First-principles data

SrMg2N2(11-20) (space group P-3m1, #164), film thickness 5.5 Å by DFT (PBE) -> electron affinity 3.19 eV
Co2GeSi (space group P2_1, #4), neutral nitrogen interstitial (N_i), vs. pure elements, 32 atoms/cell by DFT (PBEsol) -> formation energy 2.29 eV